Calculated properties

According to r2SCAN, an O atom (bonded to 2 In and 2 Zn; 3.64 Å from the defect) at an O vacancy (charge +2; the missing O was bonded to 3 In; nearest metals In at 2.1 Å, In at 2.2 Å, In at 2.4 Å, Ga at 3.2 Å and In at 3.3 Å) in amorphous-phase InGaZnO4 (remark: not checked against measurements; a learned potential made the glass; without the cell's charged background, about 0.2 eV higher per unit of positive charge; with the core hole its sign may differ) has an initial-state O 1s binding-energy shift (relative to its element's mean in the defect-free film) of -0.01 eV and an initial-state O 1s binding-energy shift (relative to the same atom without the defect) of 0.43 eV.

At the rev-vdW-DF2 level, the band of the Hf-O stretch of OH bonded to Hf (mixed with the motion of the slab's own bonds; the lower in wavenumber of 2 such; one mode per cell) at the reacting site after the step O-H* + O-Hf(OH)3* → (O)2Hf(OH)2* + H2O (earlier: HfCl4 binds at O-H and loses Cl as HCl, then H2O replaces the grafted group's Cl with OH, releasing HCl (three times)) on amorphous SiO2 with 4.1 OH per nm² (1.5 nm² cell) (remark: not checked against measurements; one small patch, and a learned potential made the glass; the product may have lower forms; less sure, as it couples to atoms that were held) shows an infrared intensity (per cell, field normal to the surface) of 12 km/mol.

According to r2SCAN + T-matrix and Boltzmann transport, a Na-on-Ga substitution in wurtzite gallium nitride [P6_3mc] (q = +1, S = 3/2, n_def = 1×10²⁰ cm⁻³, without phonon–carrier scattering, orientational average) (remark: this method missed its lab check on dopants that give free carriers; leaves out scattering by the defect's spin or reorientation; the change in the bonds probably reaches beyond the atoms calculated; sensitive to a small gap between the defect's levels) has a lattice thermal conductivity at 300 K (with only the defect's mass change) of 173 W/(m K).

At the HSE06 on r2SCAN geometries level, an O atom (bonded to 3 Ga; 3.27 Å from the defect) at an O vacancy holding one H (charge -1; as H on metal; the missing O was bonded to 2 Ga and 1 Zn; nearest metals Ga at 1.4 Å, Ga at 1.8 Å, Zn at 2.8 Å, Ga at 3.2 Å and Ga at 3.3 Å) in gallium zinc oxide (amorphous, 5 Ga per 1 Zn) (remark: such values missed their lab check; a learned potential made the glass; metals trap two of the electrons) shows a quadrupole coupling C_Q of ¹⁷O of 4.56 MHz.

According to optB86b-vdW, an antiparallel bilayer of CdCl2 on HfSe2 in AbC BaC stacking (sites lettered from the bottom, anions in capitals, strained to a common lattice) (remark: not checked against measurements) has a valence band maximum relative to the vacuum above of -5.661 eV and a conduction band minimum relative to the vacuum above of -5.079 eV.

According to rev-vdW-DF2, the band of the O-H stretch of OH bonded to two Al (the higher in wavenumber of 2 such; 3 modes per cell) at the reacting site before the step O-H* + Si(nPr)Cl3 → O-Si(nPr)Cl2* + HCl on (0001)-oriented α-Al2O3 with a hydroxylated surface (15.3 bridging OH sites/nm²) (cell area 1.4 nm²) (remark: such values missed their lab check in r2SCAN+rVV10) has a harmonic wavenumber (intensity-weighted mean) of 3732 cm-1.

According to rev-vdW-DF2, molybdenum cluster (n = 3) on a bare GaAs(110) substrate (putative global minimum, including any reaction with the surface) (remark: the same calculation in r2SCAN+rVV10 missed its lab check; may include a change of the surface itself; an atom lies within the surface; it reacts with the surface, and a lower structure may well be missing) has a binding energy per atom against isolated adatoms (positive if bound) of 0.76 eV.

At the r2SCAN+rVV10 level, a single bismuth atom on the (100) face of rhodium (remark: the program warned about an electronic state) shows a distance to the nearest Rh atom (at its lowest site) of 2.72 Å, a height above the clean surface's outermost atom (at its lowest site) of 1.95 Å, a Bader charge (at its lowest site) of 0.42 e and a magnitude of its Hirshfeld spin moment (at its lowest site) of 0.00 μB.

According to r2SCAN+rVV10, the reaction Ga-N-H* + TaCl5 → Ga-N-TaCl4* + HCl (next cycle's ligand exchange; following N-H* + GaMe3 → N-GaMe2* + CH4 and then N-GaMe2* + NH3 → N-GaMe(NH2)* + CH4 and then N-GaMe(NH2)* + NH3 → N-Ga(NH2)2* + CH4; the grafted Ga is bonded to one N and one NH2 of the surface) on β-Si3N4(0001) surface with 6.0 NH2/nm² and 6.0 NH/nm² (1.50 nm² supercell) (remark: not checked against measurements) has an adsorption energy before reaction (negative if bound) of -2.16 eV, a reaction energy (from the separated reactants to the separated products) of -1.21 eV, a reaction energy (from the separated reactants to the separated products, at the best site found) of -1.42 eV, a reaction energy (from the separated reactants to the adsorbed products, before desorption) of -1.69 eV and a desorption energy of the gaseous product of 0.48 eV.

According to HSE06, interstitial Mo in c-boron nitride (in the lowest-energy configuration along its migration path) (remark: a rival form or path lies close; not checked against measurements) has a lowest principal value of the elastic dipole (positive if it expands the crystal) (charge +2, Fermi level at the valence band top) of 25.6 eV, a middle principal value of the elastic dipole (positive if it expands the crystal) (charge +2, Fermi level at the valence band top) of 41.4 eV and a highest principal value of the elastic dipole (positive if it expands the crystal) (charge +2, Fermi level at the valence band top) of 114.4 eV.

At the LAK on r2SCAN geometries level, a Ga atom (bonded to 4 O; 3.76 Å from the defect) at interstitial H (charge +1; as a hydroxyl; nearest metals Zn at 2.4 Å, Ga at 2.5 Å, Zn at 2.6 Å, Ga at 2.6 Å and Zn at 2.8 Å) in gallium zinc oxide (amorphous, 1 Ga per 5 Zn) (remark: such values missed their lab check; a learned potential made the glass) shows a quadrupole coupling C_Q of ⁷¹Ga of 27.3 MHz.

At the HISS level, a N-on-O substitution next to a Ta-on-Hf substitution in m-hafnium oxide (O sublattice position coordinated by 3 Hf atoms, mean separation 2.08 Å, total spin magnetization 0 μB (charge state +2), 1 μB (charge state +1)) (remark: one charge is never the lowest (negative U); a lower electronic state was found; the carrier changes its orbital on the way; one vibration describes it poorly; the host also self-traps holes; such barriers missed their lab check, and real ones can be far lower) shows a classical capture barrier from the configuration-coordinate curves (hole capture at charge +1) of 0.25 eV and a Marcus capture barrier (hole capture at charge +1) of 0.13 eV.

According to r2SCAN, an As-site vacancy in zinc-blende aluminum arsenide (M_tot = 1 μ_B at q = 0, M_tot = 0 μ_B at q = -1) (remark: one charge is never the lowest (negative U); this method missed its lab check) has a transition level above valence band (0/-1) of 1.10 eV and a transition level below conduction band (0/-1) of 0.71 eV.

At the r2SCAN ΔSCF on r2SCAN+rVV10 geometries level, an N atom (in C9H17HfN2; bonded to 2 C and Hf; one of 2 alike) of reacted HfCp(NMe2)3 (split into C9H17FHfN2 (with F from the slab, with no bond to the surface) and C2H6N (on Si)) on silicon (100) surface in the 2×1 reconstruction with one fluorine atom bonded to each dimer atom (surface coverage 0.85 nm⁻²) (remark: its lab check passed, but had no case like this; other products may be lower) shows a core-level N 1s binding energy (from the vacuum level of the adsorbate-free surface, calibrated to one measured line) of 403.44 eV.

According to rev-vdW-DF2, the reaction Si2Cl6* → SiCl2SiCl3* + Cl* on Ni-terminated δ-Ni2Si(100) (axes b < a < c) precovered with 13.4 Si per nm² (surface cell area 1.05 nm²) (remark: this method missed its lab check on clean surfaces' barriers; the saddle is mainly another motion than the bond's breaking; it binds differently on the clean surface; the clean surface's value is doubtful) has an energy of the transition state less that on the clean surface, both relative to the gas of 0.67 eV.

According to r2SCAN+rVV10//rev-vdW-DF2, the dissociation of adsorbed N2H4 into NH2NH* and H* on Ru(0001) bearing 1.3 2,4-dimethylpentadienyl per nm² (1.59 nm² cell, dmpd: 2,4-dimethylpentadienyl) (remark: the same calculation in rev-vdW-DF2 missed its lab check on clean surfaces' barriers; the clean surface's cell may differ in width) has an energy of the transition state less that on the clean surface, both relative to the gas of 0.28 eV.

At the r2SCAN+rVV10 level, the reaction O-H* + SiH2Cl2 → O-SiH2Cl* + HCl (first ligand exchange) on hydroxylated β-Ga2O3(010), with 5.8 terminal OH and 5.8 bridging OH per nm² (1.37 nm² supercell) (remark: not checked against measurements; other bonds change too) shows a reaction energy (from the separated reactants to the separated products) of -0.21 eV, a reaction energy (from the separated reactants to the adsorbed products, before desorption) of -0.59 eV and a desorption energy of the gaseous product of 0.38 eV.

At the HSE06 on r2SCAN geometries level, an O atom (bonded to 2 In, 1 Ga and 1 Zn; to 3 In and 1 Ga without the defect; 3.86 Å from the defect) at interstitial H (charge -1; as a hydroxyl; nearest metals Zn at 2.5 Å, In at 2.6 Å, In at 2.8 Å, In at 2.9 Å and In at 3.3 Å) in amorphous oxide with a metal composition of In:Ga:Zn = 10:1:1 (remark: such values missed their lab check; a learned potential made the glass; it may ionize in a larger cell; metals trap two of the electrons, and in HSE06 such forms are almost never as stable as charge +1) shows a quadrupole coupling C_Q of ¹⁷O of 3.87 MHz.

According to ωB97M-V/C-PCM//B3LYP-D4, the aqueous oxidation of the Si-Si bond of Si(SiH3)F2-SiH3 (a cluster model of silicon) by H2O2 (1 further explicit water, etchant at 1 mol/L, multistep oxidation) (remark: this method missed its lab check) has a Gibbs energy barrier at 25 °C (largest rise from the reactants or any minimum reached first) of 117.1 kJ/mol and a log10 of the Eyring rate per bond in s⁻¹ (25 °C, 1 mol/L of etchant) of -7.7.

According to harmonic transition-state theory on rev-vdW-DF2, the reaction Si2H6* → 2 SiH3* on Mo(110) precovered with 1.7 (CH3)3CN per nm² (1.75 nm² cell) (remark: this method missed its lab check on clean surfaces' barriers; an adsorbed state may be short-lived; only a state on top of the layer, and a chemisorbed one may have been missed; it may split as it lands; the path may rise further; only an estimate, as no saddle converged; further bonds break past the saddle) has a log10 of the forward rate constant in s⁻¹ (200 °C) of 6.1, a log10 of the forward rate constant in s⁻¹ (300 °C) of 6.9 and a log10 of the forward rate constant in s⁻¹ (400 °C) of 7.4.

According to rev-vdW-DF2, the band of the antisymmetric C-H stretch of CH3 bonded to Si (6 modes per cell) at the reacting site after the step SiMe3(NMe2) → SiMe3* + NMe2* on bare InAs(110) surface with no adsorbates (cell area 1.6 nm²) (remark: the product may have lower forms) has a harmonic wavenumber (intensity-weighted mean) of 2997 cm-1.

At the r2SCAN level, a Zn atom (bonded to 4 O; 3.94 Å from the defect) at an O vacancy with one H 3.6 Å away (charge -1; as H on metal; the missing O was bonded to 1 In, 2 Ga and 1 Zn; the metals nearest to the vacant site are Ga at 1.3 Å, In at 1.7 Å, Zn at 2.7 Å, Ga at 3.1 Å and Zn at 3.3 Å) in amorphous oxide with a metal composition of In:Ga:Zn = 2:1:3 (remark: not checked against measurements; a learned potential made the glass; metals trap two of the electrons, and in HSE06 such forms are almost never as stable as charge +1; without the cell's charged background, about 0.2 eV higher per unit of positive charge; with the core hole its sign may differ) shows an initial-state Zn 1s binding-energy shift (relative to its element's mean in the defect-free film) of -0.17 eV and an initial-state Zn 1s binding-energy shift (relative to the same atom without the defect) of -0.02 eV.

According to PBE0-D3(BJ)//ωB97X-D3(BJ), the gas-phase dissociation Cr(CO)5(NCMe) → Cr(CO)5 + MeCN (NCMe: acetonitrile) (remark: not checked against measurements) has a bond dissociation energy at 0 K of 1.33 eV.

According to PBEsol on HSE06 geometries, an O vacancy with added NH (charge 0; 0.6 Å into the amorphous Al2O3 from the interface; nearest its centre are H at 0.5 Å, N at 0.5 Å and Al at 2.0 Å) in a stack of all-amorphous Al2O3-on-InGa3Zn2O8 stack (remark: atoms' shifts narrowly missed their lab check; one small model of the interface; includes a wider rearrangement of the stack) has an initial-state O 1s binding-energy shift caused by the defect (one atom 2.8 Å from the defect's centre, the 2nd highest in value of 3 sorts there) of -0.04 eV, an initial-state O 1s binding-energy shift caused by the defect (one atom 2.8 Å from the defect's centre, the highest in value of 3 sorts there) of 0.11 eV, an initial-state Al 2p binding-energy shift caused by the defect (one atom 2.9 Å from the defect's centre) of -0.49 eV, an initial-state O 1s binding-energy shift caused by the defect (one atom 3.0 Å from the defect's centre, the lower in value of 2 sorts there) of -0.07 eV, an initial-state O 1s binding-energy shift caused by the defect (one atom 3.0 Å from the defect's centre, the higher in value of 2 sorts there) of 0.13 eV and an initial-state In 3d binding-energy shift caused by the defect (one atom 3.0 Å from the defect's centre) of 0.01 eV.